Within harmonic transition-state theory on optB88-vdW//rev-vdW-DF2, PF2O(ads) → PFO(ads) + F(ads) on the Pt(111) surface (remark: the same calculation in rev-vdW-DF2 missed its lab check on barriers) is found to have a log10 of the forward rate constant in s⁻¹ at 200 °C of -4.8, a log10 of the forward rate constant in s⁻¹ at 300 °C of -1.8, a log10 of the forward rate constant in s⁻¹ at 400 °C of 0.4 and a log10(k_rev/s⁻¹) at 300 °C, per site at unit coverages of 7.3.
Within DD-r²SCAN, a complex of N replacing O and N replacing O (NO–NO) in baddeleyite-type HfO2 (O sites: CN = 3 to Hf, d_avg = 2.08 Å, and CN = 3 to Hf, d_avg = 2.08 Å, M = 1 μB (q = +1), 0 μB (q = 0)) (remark: it has rearranged away from the named sites; one charge is never the lowest (negative U)) is found to have a (1+/0) thermodynamic transition level above the valence band edge of 3.46 eV and a (1+/0) thermodynamic transition level below the conduction band edge of 3.12 eV.
Within HSE06 on r²SCAN geometries, a metal with a share of the trapped electrons at an O vacancy holding one H (charge -1; with two electrons trapped on metals) in amorphous InGaO_x (In/Ga = 2/1) (remark: such values missed their lab check, which had only other elements; a learned potential made the glass; most sites may ionize in a larger cell; some sites aren't minima in HSE06; some sites include a lasting rearrangement of the glass; most sites are probably less stable than at charge +1) is found to have a mean abs(C_Q) of ¹¹⁵In over 26 sites where the atom is In of 284 MHz, a min abs(C_Q) for ¹¹⁵In over 26 sites where that atom is In of 103 MHz, a maximum magnitude of the ¹¹⁵In quadrupolar coupling constant C_Q over 26 In sites of 461 MHz, a 1σ dispersion in the magnitude of C_Q (e²qQ/h) for ¹¹⁵In over 26 indium sites of 108 MHz, a mean abs(C_Q) of ¹¹⁵In bonded to 3 O (3 sites) of 342 MHz and a ⟨abs(C_Q)⟩ of ¹¹⁵In over 3 sites bonded to 3 O and 1 H of 398 MHz.
interstitial H near the interface of Al2O3 on 4H-SiC(0001) (5.1 Å into the 4H-SiC from interface 2, the C face, (000-1), of 4H-SiC against Al2O3, bonded to 1 C + 1 Si at charge +1, bonded to 3 Si at charge -1) was studied in HSE06 (remark: one site in one model), where its net magnetic moment (spin only) in charge state +1 equals 0.00 μB, its shortest bond length of the H atom, to C, charge state +1 equals 1.110 Å and its IAO atomic charge of H for the defect in charge state +1 equals 0.26 e.